Calculated properties

Q: What does HSEsol give for a sheet of Hf2Sn2Se3S5 in Cm (1 layer)?
A: The calculated smallest direct gap is 0.774 eV.